Within hybrid DFT (HSE06), an Al$_{2}$B$_{2}$P$_{3}$As(11$\bar{2}$0) slab [P3m1] (8.8 Å film) is found to have a calculated smallest valence-to-conduction band gap at the same k-point of 1.607 eV.
a SnGe$_{3}$Se$_{3}$Te(010) slab [Cm] (6.1 Å film) was studied in DFT-PBEsol, where its calculated smallest valence-to-conduction band gap at the same k-point equals 0.658 eV.